crystal	space group	case	method	remark	result	experiment
GaMgSiY3	I4/mmm, tetragonal	-	HSE06	-	calculated band gap 0.00 eV	-
CMgTa2	P63/mmc, hexagonal	-	PBEsol	-	lowest optical phonon at the zone centre (negative if imaginary) 44.35 cm⁻¹; resistivity from phonons at 300 K (in the basal plane) 40.12 μΩ cm; resistivity from phonons at 300 K (along c) 27.23 μΩ cm; electron-phonon coupling constant λ 0.176; electrons' mean free path at 300 K 12.18 nm	-
F6Na2Zr	P-62m, hexagonal	-	PBEsol	-	elastic constant C33 153.0 GPa; elastic constant C44 23.39 GPa; Poisson's ratio (Hill average) 0.304; longitudinal speed of sound in a polycrystal 4.986 km/s; transverse speed of sound in a polycrystal 2.647 km/s; elastic Debye temperature 392.2 K	-
Ag2Cu3Ir	P2/m, monoclinic	-	TM	-	volume 13.6 Å³/atom	-
AsGa4NP2	I-42m, tetragonal	+3.6% shear strain between [110] and [001]	LDA	-	energy relative to the unstrained cell 5.709 meV/atom; shear stress 2.870 GPa	-
ordered K0.5Rb0.5NaSe	P4mm, tetragonal	-	rSCAN	-	calculated smallest direct gap 2.568 eV	-
AgSSeY	Cmm2, orthorhombic	-	PBEsol	-	electron effective mass 0.33 m_e	-
MoO6Pb3	R-3, rhombohedral	-	r2SCAN	-	electron effective mass 0.52 m_e	-
AgAl2NaS4	I-4, tetragonal	-2% biaxial strain in the (001) plane	PBEsol	without LO-TO splitting	highest zone-center phonon 438 cm-1	-
IrTaTi2	P42/mmc, tetragonal	-	PET-MAD-S 1.6 (machine-learned potential)	without LO-TO splitting	highest zone-center phonon 302 cm-1	-
Cu2B2SSe3	C2	-	PBEsol	-	electron effective mass 0.43 m_e	-
ordered CdSe0.25S0.5Te0.25	Pm, monoclinic	-	HSE06	-	calculated band gap 1.31 eV	-
Sc6TaNbO2	Fm-3m	-	SevenNet-0 (machine-learned potential)	-	shear modulus (Hill average) 74.87 GPa; Young's modulus (Hill average) 201.8 GPa; highest zone-centre vibration of the computed cell 447.1 cm⁻¹; energy of mixing from Sc3NbO and Sc3TaO in the Pm-3m structure -2.282 meV/atom; Poisson's ratio (Hill average) 0.348; longitudinal speed of sound in a polycrystal 7.748 km/s	-
B2NP	Pmn21, orthorhombic	-	HSE06	-	calculated band gap 1.27 eV	-
MgO4Y2	Imma, orthorhombic	-	PBEsol	-	elastic Debye temperature 410.9 K	-
SrSbH	R3m	-	rMGGAC	-	electron effective mass 0.36 m_e	-
ordered AlAs0.4P0.6	R3m, rhombohedral	+1.5% biaxial strain in the (0001) plane, other dimensions held	HSE06	-	calculated smallest direct gap 2.852 eV; energy relative to the unstrained cell 6.133 meV/atom; mean in-plane stress, positive in tension 2.958 GPa	-
Hf3Co4Zn	R-3m	-	GAM	-	density of states within about 0.2 eV of the Fermi level 0.401 states/eV per atom; spin polarisation near the Fermi level 65.59 %; largest spin moment on one atom 0.880 μB	-
C3Si2Ta	P3m1, trigonal	-	LDA+SOC	-	density of states within about 0.2 eV of the Fermi level 0.417 states/eV per atom	-
GaHO2	P1, triclinic	on the lattice of HFeO2	rVV10	-	highest zone-centre vibration of the computed cell 3123 cm⁻¹	-
ordered BaS0.25Se0.75	Pmmm, orthorhombic	-	PBEsol	-	mean electronic relative permittivity 5.373; long-wavelength refractive index (mean over directions) 2.318	-
Hf2Sn	I4/mcm, tetragonal	-	OFR2	-	density of states within about 0.2 eV of the Fermi level 0.393 states/eV per atom	-
ordered Hf0.5Ti1.5SiC3	P3m1, trigonal	-0.75% biaxial strain in the (0001) plane	r²SCAN-L	-	volume 12.5 Å³/atom	-
NTi	Cm, monoclinic	-	PBEsol	-	calculated band gap 0.00 eV	NTi (rock-salt (B1), Fm-3m): band gap = 0 eV (a metal, no gap)
3R delafossite CuO2Y	-	-	PBEsol+U	-	volume 15.1 Å³/atom	-
Al3PdRh2	P4/mmm, tetragonal	-	HSE06	doubtful: it includes the strain energy of another functional's geometry	formation energy -1.23 eV/atom	-
P6ReV3W2	P-31m, trigonal	-	r2SCAN	-	density 9.024 g/cm³; mean distance to the nearest neighbour 2.394 Å; lattice constant a 5.489 Å; lattice constant c 6.294 Å; mean distance from W to its 6 nearest neighbours 2.451 Å; mean distance from Re to its 6 nearest neighbours 2.448 Å	-
PbSiSn8	I-4, tetragonal	-	WC	-	density of states within about 0.2 eV of the Fermi level 0.069 states/eV per atom	-
AuCa2P	Fm-3m, cubic	-	PET-MAD-S 1.6 (machine-learned potential)	-	lowest optical phonon at the zone centre (negative if imaginary) 80.48 cm⁻¹	-
Br6GaNb	R-3, rhombohedral	-	r2SCAN	doubtful	mean electronic relative permittivity 7.773; long-wavelength refractive index (mean over directions) 2.788	-
PdRuZn2	P4/mmm, tetragonal	-	PET-OMAD-S (machine-learned potential)	-	bulk modulus 177 GPa	-
scheelite O4SrW	I41/a, tetragonal	-	SCAN+rVV10	-	formation energy -2.92 eV/atom	formation enthalpy = -393 kcal/mol (298 K)